3C-silicon carbide, substitutional nickel on the silicon site
functional: HSE06
remark: this method missed its lab check on levels
full width at half maximum of the emission band at 300 K for electron capture at charge 0: 0.37 eV

ScAl7N8 [Cm], Na on Al's site, an ordered alloy, on the 2a site with 4 N neighbours at a mean 1.91 Å
functional: HSE06
remark: a lower state may be missing; a charge may not be stable
full width at half maximum of the emission band at 300 K for electron capture at charge -1: 0.59 eV

alpha-alumina [R-3c], substitutional calcium on the aluminum site
functional: HSE06
remark: a lower state may be missing; a charge may not be stable; not checked against measurements
full width at half maximum of the emission band at 300 K for electron capture at charge 0: 0.92 eV

Si2ON2 [Cmc21], Cr on Si's site
functional: DD-RSH-CAM
remark: this method missed its lab check on levels
full width at half maximum of the emission band at 300 K for electron capture at charge 0: 0.93 eV

ordered In0.125Al0.875N [Cm], substitutional iron on the indium site, ordered alloy
functional: DD-RSH-CAM
remark: this method missed its lab check on levels
emission FWHM at 300 K for hole capture in charge state -1: 0.64 eV

C (carbon) [Fd-3m], nickel on a lattice site
functional: DD-RSH-CAM
remark: this method missed its lab check on levels
full width at half maximum of the emission band at 300 K for electron capture at charge 0: 0.33 eV

tetragonal perovskite barium titanate, substitutional chromium on the barium site
functional: DD-RSH-CAM
remark: the perfect host is probably unstable at 0 K; this method missed its lab check on levels
emission FWHM at 300 K for hole capture in charge state 0: 0.74 eV

wurtzite beryllium oxide, substitutional lithium on the beryllium site
functional: HSE06
remark: a lower state may be missing; not checked against measurements
full width at half maximum of the emission band at 300 K for electron capture at charge 0: 0.91 eV